Computed values

Within DFT (PBE), ordered GaAs0.2Sb0.8 (I-4m2, #119) (-1% isotropic strain within the (110) plane) is found to have a lattice constant a of 4.337 Å, a lattice constant c of 30.19 Å, a density of 5.326 g/cm³, a mean distance to the nearest neighbour of 2.632 Å, a shortest distance from Ga to its first shell of neighbours of 2.554 Å and a longest distance from Ga to its first shell of neighbours of 2.666 Å.
Within DFT (r2SCAN), ordered Sn0.5Ge0.5Se0.5Te0.5 (P4/mmm, #123) is found to have a lattice constant a of 4.293 Å, a lattice constant c of 5.965 Å, a density of 6.009 g/cm³ and a mean distance to the nearest neighbour of 2.982 Å.
Ti2Si3C5 (R3m, #160) (-1.5% isotropic strain within the (0001) plane) was studied in DFT (PBE), where its lattice constant a equals 3.127 Å, its lattice constant c equals 39.95 Å, its density equals 3.535 g/cm³, its mean distance to the nearest neighbour equals 1.923 Å, its shortest distance from C to its first shell of neighbours equals 1.893 Å and its longest distance from C to its first shell of neighbours equals 2.091 Å.
ScPb2TaO6 (Pmm2, #25) was studied in DFT (r2SCAN), where its lattice constant a equals 4.024 Å, its lattice constant b equals 8.140 Å, its lattice constant c equals 4.218 Å, its density equals 8.850 g/cm³ and its mean distance to the nearest neighbour equals 2.050 Å.